{"formula": "ordered Mg0.2Cd0.2Hg0.6S(100) slab", "sg": "Imm2, no. 44", "case": "film thickness 4.1 Å", "xc": "r²SCAN", "surface energy [J/m2]": 0.30}
{"formula": "Zr3Ta2C5(100) slab", "sg": "R-3m, no. 166", "case": "film thickness 5.6 Å", "xc": "GGA-PBE", "surface energy [J/m2]": 3.98}